Simulation summary

Q: What does GGA-PBE give for MnEuO$_2$ [R$\bar{3}$m, No. 166] (+2% (0001) biaxial strain) (remark: not the ground state)?
A: The mean atomic volume is 14 Å3/atom.